{"compound": "rhombohedral AgInS2 (silver indium sulfide)", "space_group": "R-3m", "system": "electrons as charge carriers", "method": "r2SCAN + SOC", "remark": "The undoped crystal's own electrons and holes change the coefficient by 10 μV/K or more up to 10¹⁹ per cm³ at 600 K and up to 10²⁰ at 900 K, and the second set's often at heavier doping and lower temperature too. Those values hang on the gap, and on giving electrons and holes the same relaxation time. r2SCAN usually makes a gap too narrow. HSE06 gives these bands a gap of 0.90 eV", "(PF/τ)_max (300 K) [×10¹⁰ W/(m K² s)]": 9.7, "(PF/τ)_max (600 K) [×10¹⁰ W/(m K² s)]": 24, "(PF/τ)_max (900 K) [×10¹⁰ W/(m K² s)]": 41}
{"compound": "rhombohedral Ca3V2O8 (calcium orthovanadate)", "space_group": "R-3m", "system": "holes in the valence band", "method": "HSE06 + SOC", "S at carrier concentration 1e+18 cm⁻³ and T = 300 K [μV K⁻¹]": 646, "S at carrier concentration 1e+19 cm⁻³ and T = 300 K [μV K⁻¹]": 448, "S at carrier concentration 1e+20 cm⁻³ and T = 300 K [μV K⁻¹]": 254, "S at carrier concentration 1e+21 cm⁻³ and T = 300 K [μV K⁻¹]": 106}